With GLLB-SC, we obtain for Ba₂Hf₃S₈ (No. 12) (remark: doubtful) a hole mass (harmonic mean over directions) of 1.660 m_e.